Calculated properties

## β-Si3N4(0001) with 6.0 OH and 6.0 NH per nm², carrying the product of Mo(cht)(CO)3 → Mo(cht)(CO)2* + CO, reaction Mo(cht)(CO)2* + H2 → Mo(cht)(CO)2(H2) (which leaves the surface), surface cell area 1.50 nm²
HSE06-D3(BJ)//r2SCAN+rVV10 results
remark: not checked against measurements; the precursor's own reaction is doubtful; the slab has a lower form
activation barrier (from the adsorbed state): 0.65 eV
transition-state energy (relative to the separated reactants): 0.56 eV
reaction energy (from the separated reactants to the adsorbed products): 0.04 eV
reaction energy (from the separated reactants to the separated products): 0.74 eV
desorption energy of the gaseous product: 0.70 eV